LDA (VWN) predicts that Ge4HfSi2Ta2 (space group P2, No. 3) (remark: doubtful: it includes the strain energy of another functional's geometry) has an energy of mixing from Ta3Ge4Si2 and Hf3Ge4Si2 in the C222 structure of -14.37 meV/atom.